Calculated properties

1. tetragonal Pd3RuSc4 (space group P4/mmm), ruthenium-site iridium, 1 in 4: DFT-r2SCAN mean density of states in a window of roughly ±0.4 eV centred on EF 0.506 states/eV per atom
2. Co3Cu4Al7 (space group P4/mmm), Zn substituting for Al (site 1 of 4), 14.3% Zn: DFT-PBEsol mean density of states in a window of roughly ±0.4 eV centred on EF 0.368 states/eV per atom, spin polarization near the Fermi level -0.95 %, largest on-site spin moment 0.498 μB
3. monoclinic TiZrTe4 (space group P2/m), titanium-site indium, 1 in 4: r²SCAN-L mean density of states in a window of roughly ±0.4 eV centred on EF 0.356 states/eV per atom
4. TaW3N4 (space group Pmm2), neutral Ta vacancy, 32-atom cell: DFT-r2SCAN mean density of states in a window of roughly ±0.4 eV centred on EF 0.385 states/eV per atom
5. monoclinic BiAu2In (space group Pm): r²SCAN+rVV10 mean density of states in a window of roughly ±0.4 eV centred on EF 0.354 states/eV per atom
6. cubic GaRh2Mn (space group Fm-3m), manganese-site nickel, 25% Ni: LDA (VWN) mean density of states in a window of roughly ±0.4 eV centred on EF 0.758 states/eV per atom, spin polarization near the Fermi level 28.80 %, total spin moment per cell 13.64 μB, largest on-site spin moment 3.400 μB
7. tetragonal InZr2Mg (space group P4/mmm), magnesium-site lead, 1 in 8: DFT-PBEsol mean density of states in a window of roughly ±0.4 eV centred on EF 0.806 states/eV per atom
8. tetragonal Cu4La5P4O4Cl2 (space group I4/mmm), neutral antisite phosphorus on the chlorine sublattice, 38-atom cell: DFT-PBEsol (remark: doubtful: a missing or small moment may come from starting with too little spin, or none) mean density of states in a window of roughly ±0.4 eV centred on EF 0.369 states/eV per atom